{"formula": "a-HfO2 with an OH site density of 6.7 sites/nm²", "case": "reaction [C6H6N]* + HfCpCl3 → Cl* + [C6H6N]Hf(C5H5)Cl2 (HfCpCl3 = trichloro(cyclopentadienyl)hafnium) at a full inhibitor layer of aniline (bound by aniline + OH* → C6H6N* + H2O; 4.2 per nm²), 1.19 nm² surface unit cell, gas-phase pressure of 10 Pa", "xc": "transition-state theory on rev-vdW-DF2//r²SCAN+rVV10", "remark": "not checked against measurements; one patch of a glass that a learned potential made; with estimated vibrations", "Arrhenius activation energy of the reaction from the adsorbed state (250 °C) [eV]": 1.42, "log10 of the rate constant of the reaction from the adsorbed state in s⁻¹ (250 °C)": -2.5, "log10 of the reverse rate constant in s⁻¹ (250 °C)": -2.2, "log10 of the reaction probability per collision (250 °C)": -16.2}
{"formula": "a-SiO2 with an OH site density of 4.1 sites/nm²", "case": "reaction [C8H18O3P]* + Mo(CO)6 → [C8H18O3P]Mo(CO)5* + CO at a full inhibitor layer of octylphosphonic acid (bound by OctPO3H2 + OH* → PC8H18O3* + H2O; 4.1 per nm²), 1.45 nm² surface unit cell, gas-phase pressure of 10 Pa", "xc": "transition-state theory on rev-vdW-DF2//r²SCAN+rVV10", "remark": "not checked against measurements; a higher saddle may lie on the way; one patch of a glass that a learned potential made; the slab has a lower form; with estimated vibrations", "Arrhenius activation energy of the reaction from the adsorbed state (250 °C) [eV]": 3.37, "log10 of the rate constant of the reaction from the adsorbed state in s⁻¹ (250 °C)": -20.3, "log10 of the reverse rate constant in s⁻¹ (250 °C)": 12.3, "log10 of the reaction probability per collision (250 °C)": -33.9}
{"formula": "clean (111) surface of copper", "case": "reaction [C6H6N]* + Hf(MeCp)2Me(OMe) → Me* + [C6H6N]Hf(MeCp)2(OMe) (Hf(MeCp)2Me(OMe) = methoxo(methyl)bis(methylcyclopentadienyl)hafnium) at a full inhibitor layer of aniline (bound by aniline → C6H6N* + ½ H2; 5.4 per nm²), less one molecule per cell,, 1.48 nm² surface unit cell, gas-phase pressure of 10 Pa", "xc": "transition-state theory on r²SCAN+rVV10", "remark": "not checked against measurements; a surface atom is drawn up, over an unknown barrier; from a constrained structure, not a true saddle; the top may be a constrained point on the way into the layer; with estimated vibrations", "Arrhenius activation energy of the reaction from the adsorbed state (250 °C) [eV]": 2.29, "log10 of the rate constant of the reaction from the adsorbed state in s⁻¹ (250 °C)": -10.5, "log10 of the reverse rate constant in s⁻¹ (250 °C)": 6.0, "log10 of the reaction probability per collision (250 °C)": -24.4}
{"formula": "clean (0001) surface of ruthenium", "case": "reaction Ru(tmm)(CO)3 → Ru(tmm)(CO)2* + CO* (Ru(tmm)(CO)3 = tricarbonyl(trimethylenemethane)ruthenium) at a full inhibitor layer of butylsilane (bound by SiH3(nBu) → SiC4H10* + H2; 6.3 per nm²), 1.57 nm² surface unit cell, gas-phase pressure of 10 Pa", "xc": "transition-state theory on r²SCAN+rVV10", "remark": "not checked against measurements; from a constrained structure, not a true saddle; other bonds change too; the inhibitors move aside, over an unknown barrier; the reference layer relaxed to a lower form; with estimated vibrations", "Arrhenius activation energy of the reaction from the adsorbed state (250 °C) [eV]": 6.84, "log10 of the prefactor of the reaction from the adsorbed state in s⁻¹ (250 °C)": 12.5, "log10 of the rate constant of the reaction from the adsorbed state in s⁻¹ (250 °C)": -53.5, "log10 of the reaction probability per collision (250 °C)": -68.4}
{"formula": "bare TiN(100) slab", "case": "reaction CCTBA → Co2(CO)5(C6H10)* + CO* (CCTBA = dicobalt hexacarbonyl tert-butylacetylene) at a full inhibitor layer of aniline (bound by aniline → C6H6N* + ½ H2; 4.5 per nm²), less one molecule per cell,, 1.78 nm² surface unit cell, gas-phase pressure of 10 Pa", "xc": "transition-state theory on rev-vdW-DF2//r²SCAN+rVV10", "remark": "not checked against measurements; with estimated vibrations", "Arrhenius activation energy of the reaction from the adsorbed state (250 °C) [eV]": 1.70, "log10 of the rate constant of the reaction from the adsorbed state in s⁻¹ (250 °C)": -3.5, "log10 of the reverse rate constant in s⁻¹ (250 °C)": 12.6, "log10 of the forward rate per site in s⁻¹, ignoring the reverse reaction (250 °C)": -12.5}
{"formula": "clean (110) surface of tungsten", "case": "reaction HfCp2Cl2 → C10H9Cl2Hf* + H* (by C-H scission; HfCp2Cl2 = dichlorobis(cyclopentadienyl)hafnium) at a full inhibitor layer of butanethiol (bound by BuSH → C4H9S* + ½ H2; 6.1 per nm²), less one molecule per cell,, 1.48 nm² surface unit cell, gas-phase pressure of 10 Pa", "xc": "transition-state theory on optB88-vdW//r²SCAN+rVV10", "remark": "not checked against measurements; the inhibitors move aside, over an unknown barrier; the reference layer relaxed to a lower form; with estimated vibrations", "Arrhenius activation energy of the reaction from the adsorbed state (250 °C) [eV]": 2.70, "log10 of the rate constant of the reaction from the adsorbed state in s⁻¹ (250 °C)": -14.0, "log10 of the reverse rate constant in s⁻¹ (250 °C)": 6.9, "log10 of the reaction probability per collision (250 °C)": -24.7}